First-principles data

Within HSE06 ΔSCF, a Hf atom (bonded to 7 O at 1.96 to 2.69 Å; 2.3 Å from the defect's centre; 2.0 Å into the amorphous HfO2 from the interface at the Ga face (0001) of GaN) at an O vacancy (charge +2; 2.5 Å into the amorphous HfO2 from the interface at the Ga face (0001) of GaN) in a stack of HfO2 on GaN(0001) (remark: atoms' shifts narrowly missed their lab check; one small model of the interface; the frozen core made Hf's shifts 21% too large in test molecules) is found to have a XPS binding-energy shift of Hf 4f from the same atom's defect-free value of 0.84 eV.
The reaction HF(g) → F(surface) + 1/2 H2(g) on F-covered ZrN(100) at a coverage of 28.6 F atoms/nm², starting from the clean surface (0.84 nm² supercell) was studied in RPBE//r2SCAN+rVV10 (remark: not checked against measurements; a rebuilt layer, which a real surface needn't reach; its electronic state is in doubt; the slab may be too thin), where its ΔE_r averaged over coverage from 0 to this value equals -1.15 eV.
an unsaturated Ge bond with Ge_2Si back-bonds near the SiO2/Si0.25Ge0.75(001) interface, Si0.25Ge0.75 being strain-free (0.5 Å into the Si0.25Ge0.75 from interface 2, total charge 0, reaction: Ge• + HCl → Ge-Cl + H) was studied in r²SCAN (remark: one path at one site in one model; the released atom ends up bonded, not free; more than one step, with one saddle converged; not checked against measurements), where its ΔE_TS vs. DB⁰ + HCl(g) equals 0.74 eV.
Within BEEF-vdW on rescaled rev-vdW-DF2 geometries, silver replacing one titanium atom 1.0 Å below the silicon-terminated (021) face of C49-TiSi2 (cell axes a < c < b, Ag moves off the lattice site on relaxation) (remark: the same calculation in rev-vdW-DF2 missed its lab check on pure metals; the real surface would probably be partly covered by its own adatoms) is found to have a ΔE_sub (Ag from Ag(s), Ti to Ti(s)) of 2.46 eV and a seg. energy (ref. like site at depth 4.5 Å, negative favors this site) of -1.92 eV.
An ordered monolayer of the alkyne C10H18 (R-C≡CH → RCC* + ½ H2, R = octyl) on pristine Rh(111) (surface density 4.02 molecules per nm², 1 in each cell) was studied in rev-vdW-DF2 (remark: this kind of calculation missed its lab check; such changes were mostly too negative), where its work function shift relative to the uncoated surface equals -1.49 eV.
Within r2SCAN ΔSCF on r2SCAN+rVV10 geometries, a Ti atom (in C8H19O3Ti; bonded to 3 O, and to 2 O of the surface) of the adsorbed product of the step O-Ti(OtBu)3* + H2O → O-Ti(OH)(OtBu)2* + tBuOH (earlier: Ti(OtBu)4 binds at O-H and loses OtBu as tBuOH) on hydroxylated anatase TiO2(001) surface (4.7 terminal OH/nm²) (areal coverage of 0.78 per square nanometer) (remark: not checked against measurements; the real surface's full reconstruction is left out; the product may have lower forms; less sure for a transition metal in a compound) is found to have a core-level Ti 2p3/2 binding-energy shift (relative to Ti bonded to 4 O in gaseous Ti(OtBu)4) of 0.76 eV, an initial-state part of the Ti 2p3/2 shift (relative to Ti bonded to 4 O in gaseous Ti(OtBu)4) of 1.81 eV and a final-state (screening) part of the Ti 2p3/2 shift (relative to Ti bonded to 4 O in gaseous Ti(OtBu)4) of -1.05 eV.
Re on Zn's site in wurtzite ZnO in P63mc (charge +2, spin 3/2, about Cs symmetry, nucleus: O with 1 Re at 1.98 Å and 3 Zn at 1.99 to 2.09 Å, 1.98 Å from the atom with the most spin, mean of 2 alike) was studied in r2SCAN on HSE06 geometries (remark: in a test radical the isotropic part was over 25% off the all-electron value), where its ¹⁷O Fermi contact term equals -21.5 MHz and its anisotropic part b of the ¹⁷O hyperfine interaction (A∥ = a_iso + 2b) equals 4.39 MHz.
Within r²SCAN, an O atom (bonded to 3 In; 3.72 Å from the defect) at an O vacancy (charge +2; the missing O was bonded to 2 In and 2 Ga; nearest metals Ga at 2.2 Å, Ga at 2.3 Å, In at 2.3 Å, In at 2.4 Å and Ga at 3.6 Å) in amorphous In-Ga mixed oxide with a molar In-to-Ga ratio of 3:1 (remark: not checked against measurements; a learned potential made the glass; without the cell's charged background, about 0.2 eV higher per unit of positive charge; with the core hole its sign may differ) is found to have an initial-state ΔBE(O 1s) vs. the O mean in the defect-free film of -0.10 eV and an initial-state O 1s core-level shift (CLS) from the same atom's binding energy in the pristine structure of 0.20 eV.